Pt2Ca4N in I4/mmm, tetragonal was studied in r²SCAN, where its Fermi-level DOS projected onto Ca 3d orbitals (per eV per Ca atom) equals 0.32, its Fermi-level DOS projected onto Pt 5d orbitals (per eV per Pt atom) equals 0.091 and its Fermi-level DOS projected onto N 2p orbitals (per eV per N atom) equals 0.22.

Within r²SCAN, Ti3Nb2Mo3 in Immm is found to have a Fermi-level DOS projected onto Ti 3d orbitals (per eV per Ti atom) of 1.18, a Fermi-level DOS projected onto Nb 4d orbitals (per eV per Nb atom) of 1.01 and a Fermi-level DOS projected onto Mo 4d orbitals (per eV per Mo atom) of 1.03.

Within r²SCAN, AuRhGd2 in Amm2, orthorhombic is found to have a Fermi-level DOS projected onto Gd 5d orbitals (per eV per Gd atom) of 0.72, a Fermi-level DOS projected onto Gd 4f orbitals (per eV per Gd atom) of 0.033, a Fermi-level DOS projected onto Rh 4d orbitals (per eV per Rh atom) of 0.22 and a Fermi-level DOS projected onto Au 5d orbitals (per eV per Au atom) of 0.055.

Pd4La2Ca3 in P2_1/c, monoclinic was studied in r²SCAN, where its Fermi-level DOS projected onto Ca 3d orbitals (per eV per Ca atom) equals 0.26, its Fermi-level DOS projected onto La 5d orbitals (per eV per La atom) equals 0.79, its Fermi-level DOS projected onto La 4f orbitals (per eV per La atom) equals 0.065 and its Fermi-level DOS projected onto Pd 4d orbitals (per eV per Pd atom) equals 0.079.

ordered VW0.8Mo0.2 in P4/mmm, tetragonal was studied in r²SCAN, where its Fermi-level DOS projected onto V 3d orbitals (per eV per V atom) equals 0.76, its Fermi-level DOS projected onto W 5d orbitals (per eV per W atom) equals 0.57 and its Fermi-level DOS projected onto Mo 4d orbitals (per eV per Mo atom) equals 0.52.

Within r²SCAN, Ir2CeSi in I4_1/amd, tetragonal is found to have a Fermi-level DOS projected onto Ce 5d orbitals (per eV per Ce atom) of 0.23, a Fermi-level DOS projected onto Ce 4f orbitals (per eV per Ce atom) of 1.91, a Fermi-level DOS projected onto Ir 5d orbitals (per eV per Ir atom) of 0.22 and a Fermi-level DOS projected onto Si 3p orbitals (per eV per Si atom) of 0.13.

Mn2FeAs2 in Ibam was studied in r²SCAN, where its Fermi-level DOS projected onto Mn 3d orbitals (per eV per Mn atom) equals 0.092, its Fermi-level DOS projected onto Fe 3d orbitals (per eV per Fe atom) equals 0.51, its Fermi-level DOS projected onto As 4s orbitals (per eV per As atom) equals 0.009 and its Fermi-level DOS projected onto As 4p orbitals (per eV per As atom) equals 0.12.

Within r²SCAN, IrRh in P4/mmm, tetragonal is found to have a Fermi-level DOS projected onto Rh 4d orbitals (per eV per Rh atom) of 1.02 and a Fermi-level DOS projected onto Ir 5d orbitals (per eV per Ir atom) of 1.01.